Calculated properties

According to HSE06, a CsTl2NbTe4(100) slab (space group I-42m) (thickness t = 20.5 Å) has a computed band gap Eg of 1.86 eV. According to Stillinger-Weber (force field), ordered Zn0.5Hg0.5Se (space group Cm) has a bulk modulus B of 58 GPa.